DFT results

- non-crystalline SiO2 carrying 4.1 OH per nm² of surface, C atom (in C2H6NSb; bonded to 3 H and N; one of 2 alike) of the adsorbed product of the step O-H* + O-Sb(NMe2)2* → (O)2Sb(NMe2)* + HNMe2 (earlier: Sb(NMe2)3 binds at O-H and loses NMe2 as HNMe2), adsorbed at an areal density of 0.69/nm²: r2SCAN ΔSCF on r2SCAN+rVV10 geometries (remark: not checked against measurements; one small patch, and a learned potential made the glass; the surface is metastable, as it has a lower form; the product may have lower forms; less sure, as electrons probably drifted into a level that the hole pulls down) core-level C 1s binding-energy shift (relative to C bonded to 3 H and N in gaseous Sb(NMe2)3) 0.22 eV, final-state (screening) part of the C 1s shift (relative to C bonded to 3 H and N in gaseous Sb(NMe2)3) -0.43 eV
- adsorbate-free Ir(111), C atom (bonded to 3 H and C) of intact adsorbed HNEtMe, adsorbed at an areal density of 0.98/nm²: r2SCAN ΔSCF on r2SCAN+rVV10 geometries (remark: not checked against measurements) core-level C 1s binding-energy shift (relative to C bonded to 3 H and C in gaseous HNEtMe, after adding the adsorbate-free surface's work function) -0.58 eV, initial-state part of the C 1s shift (relative to C bonded to 3 H and C in gaseous HNEtMe, after adding the adsorbate-free surface's work function) 1.66 eV, final-state (screening) part of the C 1s shift (relative to C bonded to 3 H and C in gaseous HNEtMe, after adding the adsorbate-free surface's work function) -2.24 eV
- hydroxylated (-111) surface of monoclinic ZrO2 with 4.5 bridging OH groups per nm², C atom (in C11H19O2; bonded to O and 2 C; one of 2 alike) of reacted 2,2,6,6-tetramethyl-3,5-heptanedione (enol) (split into C11H19O2 (on Zr) and H (on O)), adsorbed at an areal density of 0.56/nm²: r2SCAN ΔSCF on r2SCAN+rVV10 geometries (remark: not checked against measurements; other products may be lower; less sure, as electrons probably drifted into a level that the hole pulls down) core-level C 1s binding-energy shift (relative to C bonded to O and 2 C in gaseous Hthd, a mean over 2 such atoms) -0.77 eV, final-state (screening) part of the C 1s shift (relative to C bonded to O and 2 C in gaseous Hthd, a mean over 2 such atoms) -1.27 eV
- bare AlN(10-10), C atom (in C2H5; bonded to 3 H and C) of the adsorbed product of the step ZnEt2 → ZnEt* + Et*, coverage 1.08 per nm²: HSE06 ΔSCF on r2SCAN+rVV10 geometries (remark: not checked against measurements; the product may have lower forms) ΔE_B(C 1s) versus C bonded to 3 H and C in ZnEt2 vapour -0.84 eV
- β-Si3N4(0001) with 6.0 NH2 and 6.0 NH per nm², C atom (in a molecule with no bond to the surface; bonded to 3 H and C) of intact adsorbed Si(nPr)(OMe)3, coverage 0.67 per nm²: PBEsol ΔSCF on r2SCAN+rVV10 geometries (remark: not checked against measurements) core-level C 1s binding-energy shift (relative to C bonded to 3 H and C in gaseous Si(nPr)(OMe)3) -1.11 eV
- nitrided SiO2 on the polar faces of 4H-SiC, C atom (bonded to 1 O at 1.42 Å and 3 Si at 1.89 to 1.95 Å; 3.2 Å from the defect's centre; 0.8 Å into the 4H-SiC from the interface at the C face (000-1) of 4H-SiC) at interstitial H (charge +1; 0.2 Å into the amorphous SiO2 from the interface at the C face (000-1) of 4H-SiC) in a stack: HSE06 ΔSCF (remark: atoms' shifts narrowly missed their lab check; one small model of the interface) C 1s core-level shift (CLS) referenced to the average binding energy inside the 4H-SiC with the defect absent 2.89 eV
- hydroxylated h-La2O3(0001) with 10.0 OH nm⁻², C atom (in C6H17HfN2O; bonded to 2 H, N and C; one of 2 alike) of the adsorbed product of the step O-Hf(NEtMe)3* + H2O → O-Hf(NEtMe)2(OH)* + HNEtMe (earlier: Hf(NEtMe)4 binds at O-H and loses NEtMe as HNEtMe), adsorbed at an areal density of 0.83/nm²: r2SCAN ΔSCF on r2SCAN+rVV10 geometries (remark: not checked against measurements; one of several forms of this termination; the surface is metastable, as it has a lower form; the product may have lower forms; a little less sure, as it converged slowly) ΔBE(C 1s) vs. gas-phase TEMAHf (reference C bonded to 2 H, N and C) -1.42 eV, carbon 1s core-level shift, final-state component, relative to C bonded to 2 H, N and C in gaseous TEMAH -0.71 eV
- 4H-carborundum, Al-for-Si substitution paired with Si on the C site, 4H polytype, charge +1, on the Si site with 4 C at 1.88 to 1.89 Å and the C site with 4 Si at 1.89 Å, atom: C with 3 Si at 1.86 to 1.92 Å and 1 Al at 1.92 Å, 1.9 Å from the defect: r2SCAN ΔSCF (remark: such values missed their lab check) C 1s binding energy shift with respect to the corresponding site in the pristine bulk 0.05 eV, C 1s core-level binding energy shift relative to the average over C sites in the perfect crystal 0.03 eV, initial-state C 1s binding-energy shift with respect to the corresponding site in the pristine crystal 0.40 eV, core-hole screening component of the carbon 1s XPS chemical shift vs. the same crystallographic site in the defect-free crystal -0.35 eV
- hydroxylated (001) surface of monoclinic HfO2 with 7.6 bridging OH groups per nm², C atom (in C12H29N3Ta; bonded to N and 3 C) of the adsorbed product of the step O-H* + Ta(NtBu)(NEt2)3 → O-Ta(NtBu)(NEt2)2* + HNEt2, adsorbed at an areal density of 0.95/nm²: HSE06 ΔSCF on r2SCAN+rVV10 geometries (remark: not checked against measurements; the product may have lower forms) core-level C 1s binding-energy shift (relative to C bonded to N and 3 C in gaseous Ta(NtBu)(NEt2)3) -0.19 eV
- amorphous Ta2O5 with 4.7 OH per nm², C atom (bonded to 3 H and Si; one of 3 alike) of intact adsorbed SiMe3(NMe2), coverage 0.79 per nm²: PBEsol ΔSCF on r2SCAN+rVV10 geometries (remark: not checked against measurements; one small patch, and a learned potential made the glass; the surface is metastable, as it has a lower form; at best metastable, as a reacted form is lower) C 1s BE shift referenced to C attached to 3 H and one Si in TMSDMA vapor -1.00 eV
- hydroxylated wurtzite ZnO(0001), with 5.6 bridging OH per nm², C atom (bonded to O, and to O and Zn of the surface) of intact adsorbed CO, coverage 0.92 per nm²: PBEsol ΔSCF on r2SCAN+rVV10 geometries (remark: not checked against measurements; the slab has an unscreened polarization field; a bond of the surface opens) ΔBE(C 1s) vs. C bonded to O in CO(g) -6.27 eV
- 0.5 ML O(3-fold hollow)/W(110)-(2×1), C atom (in C2H6N; bonded to 3 H and N; one of 2 alike) of the adsorbed product of the step Hf(NMe2)4 → Hf(NMe2)3* + NMe2*, adsorbed at an areal density of 0.88/nm²: PBEsol ΔSCF on r2SCAN+rVV10 geometries (remark: not checked against measurements; the product may have lower forms) core-level C 1s binding-energy shift (relative to C bonded to 3 H and N in gaseous Hf(NMe2)4, a mean over 8 such atoms, after adding the adsorbate-free surface's work function) -0.53 eV
- Si(100)(2×1) with 0.5 ML OH and 0.5 ML H paired on each dimer, with OH confined to one side of the row, C atom (bonded to 3 H and Al) of intact adsorbed AlMeCl2, adsorbed at an areal density of 0.85/nm²: PBEsol ΔSCF on r2SCAN+rVV10 geometries (remark: not checked against measurements; the surface is metastable, as it has a lower form) core-level C 1s binding-energy shift (relative to C bonded to 3 H and Al in gaseous AlMeCl2) -2.16 eV
- Si0.5Ge0.5(100)-p(2×2) (clean, asymmetric-dimer model), C atom (bonded to 3 H and C; one of 2 alike) of intact adsorbed Ru(EtCp)2, adsorbed at an areal density of 0.82/nm²: HSE06 ΔSCF on r2SCAN+rVV10 geometries (remark: not checked against measurements; one random arrangement of the alloy; partly dissociated, with a bond stretched by over 18%) core-level C 1s binding-energy shift (relative to C bonded to 3 H and C in gaseous Ru(EtCp)2) -0.34 eV
- amorphous Al2O3 with 7.2 F per nm², C atom (bonded to 2 F and C; C-F 1.30 Å, C-C 1.34 Å) of intact adsorbed hexafluorobutadiene, coverage 0.90 per nm²: HSE06 ΔSCF on r2SCAN+rVV10 geometries (remark: not checked against measurements; one small patch, and a learned potential made the glass; the surface is metastable, as it has a lower form) C 1s core-level shift with respect to C bound to 2 F and another C in gaseous C4F6 0.35 eV
- bare Ru(0001), C atom (bonded to H and 2 C, and to Ru of the surface; one of 5 alike) of intact adsorbed benzaldehyde, coverage 0.99 per nm²: PBEsol ΔSCF on r2SCAN+rVV10 geometries (remark: not checked against measurements) core-level C 1s binding-energy shift (relative to C bonded to H and 2 C in gaseous benzaldehyde, a mean over 5 such atoms, after adding the adsorbate-free surface's work function) -1.24 eV
- non-crystalline InGaZnO4 carrying 6.9 OH per nm² of surface, C atom (bonded to H and 2 C; C-C 1.38 to 1.45 Å) of intact adsorbed Pt(MeCp)Me3, adsorbed at an areal density of 0.86/nm²: r2SCAN ΔSCF on r2SCAN+rVV10 geometries (remark: not checked against measurements; one small patch, and a learned potential made the glass; the surface is metastable, as it has a lower form; partly dissociated, with a bond stretched by over 18%; a bond of the surface opens) core-level C 1s binding-energy shift (relative to C bonded to H, 2 C and Pt in gaseous Pt(MeCp)Me3, 1.43, 1.43 and 2.33 Å from its heavy neighbours) -1.34 eV, initial-state part of the C 1s shift (relative to C bonded to H, 2 C and Pt in gaseous Pt(MeCp)Me3, 1.43, 1.43 and 2.33 Å from its heavy neighbours) -0.45 eV, final-state (screening) part of the C 1s shift (relative to C bonded to H, 2 C and Pt in gaseous Pt(MeCp)Me3, 1.43, 1.43 and 2.33 Å from its heavy neighbours) -0.89 eV
- clean, distorted cubic TaN(100) surface, C atom (bonded to 2 F and C, and to Ta of the surface; C-F 1.38 to 1.42 Å, C-C 1.53 Å, C-surface Ta 2.27 Å) of intact adsorbed hexafluorobutadiene, adsorbed at an areal density of 0.65/nm²: r2SCAN ΔSCF on r2SCAN+rVV10 geometries (remark: not checked against measurements; the thin slab distorts; the surface is metastable, as it has a lower form; the slab is probably too thin, so it may be 0.4 eV off; at best metastable, as a reacted form is lower) work-function-corrected C 1s BE shift (adsorbate-free surface Φ added) relative to C bonded to 2 F and C in gas-phase C4F6 -4.57 eV, initial-state term of ΔE_B(C 1s) relative to C bonded to 2 F and C in gaseous C4F6 (adsorbate-free work function φ added to the surface E_B) -2.18 eV, C 1s binding-energy shift due to final-state screening (relative to C with bonds to 2 F and C in C4F6 vapour, after adding the adsorbate-free surface's work function) -2.39 eV
- TiN(100) (clean surface), C atom (bonded to 2 H and 2 F) of intact adsorbed CH2F2, adsorbed at an areal density of 0.86/nm²: RPBE ΔSCF on r2SCAN+rVV10 geometries (remark: not checked against measurements; the hole is probably overscreened in this small cell) E_B(C 1s) + Φ(adsorbate-free surface) − E_B(C 1s, C bonded to 2 H and 2 F in CH2F2 gas) -2.94 eV
- adsorbate-free Pd(111), C atom (bonded to H, 2 C and Hf; one of 5 alike) of intact adsorbed HfCp(NMe2)3, adsorbed at an areal density of 0.95/nm²: RPBE ΔSCF on r2SCAN+rVV10 geometries (remark: not checked against measurements; the hole is probably overscreened in this small cell; a charge-transfer final state, so the main line may lie higher) core-level C 1s binding-energy shift (relative to C bonded to H, 2 C and Hf in gaseous HfCp(NMe2)3, after adding the adsorbate-free surface's work function) 0.29 eV
- TiO2(001) (anatase, hydroxylated, terminal OH at 4.7 nm⁻²), C atom (in C6H15O3Ti; bonded to 3 H and C; one of 4 alike) of the adsorbed product of the step O-Ti(OiPr)3* + H2O → O-Ti(OH)(OiPr)2* + iPrOH (earlier: Ti(OiPr)4 binds at O-H and loses OiPr as iPrOH), adsorbed at an areal density of 0.78/nm²: HSE06 ΔSCF on r2SCAN+rVV10 geometries (remark: not checked against measurements; the real surface's full reconstruction is left out; the product may have lower forms) core-level C 1s binding-energy shift (relative to C bonded to 3 H and C in gaseous Ti(OiPr)4) -0.18 eV
- hydroxylated β-Ga2O3(010), with 5.8 terminal OH and 5.8 bridging OH per nm², C atom (in C2H6GaO3; bonded to 3 H and O) of the adsorbed product of the step O-GaMe2* + O3 → O-GaMe(OOOMe)* (earlier: GaMe3 binds at O-H and loses Me as CH4), coverage 0.73 per nm²: HSE06 ΔSCF on r2SCAN+rVV10 geometries (remark: not checked against measurements; the product may have lower forms) C 1s binding energy shift with respect to C bound to 3 H and one Ga in gaseous trimethylgallium 1.62 eV
- adsorbate-free Cu(111), C atom (bonded to H, 2 C and La; one of 15 alike) of intact adsorbed LaCp3, adsorbed at an areal density of 1.14/nm²: PBEsol ΔSCF on r2SCAN+rVV10 geometries (remark: not checked against measurements; at best metastable, as a reacted form is lower) core-level C 1s binding-energy shift (relative to C bonded to H, 2 C and La in gaseous LaCp3, after adding the adsorbate-free surface's work function) -1.30 eV